According to RPBE ΔSCF on r2SCAN+rVV10 geometries, a surface Ru atom (bonded to 2 H, 6 Al and 4 Ru, and to B of the adsorbate; 0.2 Å above the adsorbate-free surface's top heavy atom) beside reacted B2H6 (split into B2H4 (on Ru) and 2 × H (on Ru)) on pristine RuAl(110) (at a coverage of 1.00/nm²) (remark: its lab check passed, but had no case like this; other products may be lower) has a binding energy offset of the ruthenium 3d5/2 photoemission peak from the substrate's own peak of 0.76 eV.